First-principles data

* TiMn$_{3}$Te$_{4}$ (P-3m1, No. 164): r²SCAN ΔE$_{f}$ -0.60 eV atom⁻¹
* TcFe$_{2}$ZnO$_{6}$ (R3, No. 146): r²SCAN ΔE$_{f}$ -1.63 eV atom⁻¹
* Ni$_{3}$Co$_{5}$B$_{7}$ (Imm2, No. 44): r²SCAN ΔE$_{f}$ -0.24 eV atom⁻¹
* NiMgSi$_{2}$ (C222$_{1}$, No. 20): r²SCAN ΔE$_{f}$ -0.27 eV atom⁻¹